ωB97M-V/SMD//B3LYP-D4 gives the aqueous SiF3-SnH3 + HF2⁻ reaction (Si–Sn cleavage, SiGeSn cluster model) (3 further explicit waters, etchant at 1 mol/L, associative path) (remark: this method missed its lab check) a Gibbs energy of the fourth transition state relative to the separated reactants (H transfer, 25 °C) of -23.9 kJ/mol and a Gibbs energy of the product complex relative to the separated reactants (25 °C) of -136.7 kJ/mol.

LC-ωPBE-D3(BJ)/SMD//B3LYP-D4 predicts that the aqueous cleavage of the Si-O bond of Si(OH)3-OGe(OH)3 (a cluster model of SiGe's oxide) by water (helped by H3PO4) (3 further explicit waters, etchant at 1 mol/L, associative path) (remark: this method missed its lab check) has a Gibbs energy of the fourth transition state relative to the separated reactants (Si-O breaks, 25 °C) of 76.3 kJ/mol and a Gibbs energy of the product complex relative to the separated reactants (25 °C) of 19.0 kJ/mol.